DFT results

* La2Pd5Au12 [R-3m]: DFT-r2SCAN (ρλ)_max (worst transport axis) 20.9 ×10⁻¹⁶ Ω m²
* CaLa2Cr2Ti2O12 [C2]: r²SCAN+U E_f -3.08 eV per atom
* Ni3Pd13 [Amm2]: DFT-r2SCAN nearest-neighbour bond length d(Ni–Pd) 2.64 Å, distance between nearest palladium atoms 2.67 Å
* PdF5 [C2/c]: r²SCAN+rVV10 elastic modulus c44 10.8 GPa, elastic modulus c55 27.0 GPa, elastic modulus c66 11.9 GPa, elastic modulus c15 -4.7 GPa, elastic modulus c25 -0.9 GPa, elastic modulus c35 -26.5 GPa
* Ni5GeSb [P4/mmm]: DFT-r2SCAN total DOS at the Fermi energy calculated with SOC 0.55 per eV per atom
* K2PuTiTe4 [P2/m]: r²SCAN+rVV10 shifted to the HSE06 gap refractive index (589 nm, 8° from c) 2.60, refractive index at 589 nm nearly parallel to a* 2.94, refractive index at 589 nm for light polarized along b 3.02
* C4H5F2NO2 [P21/c]: r²SCAN+rVV10 mean Bader basin volume V_Bader of C 5.8 Å3, mean Bader basin volume V_Bader of H 4.9 Å3, mean Bader basin volume V_Bader of O 14.7 Å3, mean Bader basin volume V_Bader of N 13.9 Å3, mean Bader basin volume V_Bader of F 14.9 Å3
* Tl2ReF6 [P-3m1]: r²SCAN shifted to the HSE06 gap direct absorption onset at α = 1 μm⁻¹ 4.12 eV, computed onset energy in excess of the band gap Eg 0.08 eV, direct absorption onset at α = 10 μm⁻¹ 6.65 eV, 589 nm absorption coefficient due to k-conserving transitions 0.00 per μm, ideal solar cell efficiency η (thickness L = 0.5 μm, direct absorption) 0.0 %